{"formula": "WNiRh2", "sg": "Pmmn, orthorhombic", "xc": "r²SCAN", "field gradient Vzz (W) [×10²¹ V/m²]": 5.96, "field gradient's asymmetry (W)": 0.32, "field gradient Vzz (Ni) [×10²¹ V/m²]": -2.71, "field gradient's asymmetry (Ni)": 0.93, "quadrupole coupling size (Ni) [MHz]": 10.6, "highest NQR line (Ni) [MHz]": 6.03}
{"formula": "C12H12CdI2N2", "sg": "C2/c", "xc": "r2SCAN+rVV10", "field gradient Vzz (N) [×10²¹ V/m²]": -7.39, "field gradient's asymmetry (N)": 0.14, "quadrupole coupling size (N) [MHz]": 3.65, "highest NQR line (N) [MHz]": 2.87, "field gradient Vzz (Cd) [×10²¹ V/m²]": 12.0, "field gradient's asymmetry (Cd)": 0.43}